Computed values

crystal; space group; case; functional; remark; result
tetragonal Hf3ZrO8; I-42m, #121; -; DFT-PBE; doubtful; hole effective mass (harmonic mean over directions) 1.276 mₑ
monoclinic Bi4Sb4Se6TeS5; Pm, #6; -; PBE+D3; doubtful; hole effective mass (harmonic mean over directions) 0.346 mₑ
monoclinic Cd4ZnHgTe6; Pm, #6; -; DFT-PBEsol; -; "hole effective mass (harmonic mean over directions) 0.098 mₑ; ΔE_mix vs. Pm Cd2HgTe3 and Pm Cd2ZnTe3 2.355 meV/atom"
orthorhombic MoSeTe; Pmma, #51; nanosheet, 1 layer; DFT (LDA); -; hole effective mass (harmonic mean over directions) 0.680 mₑ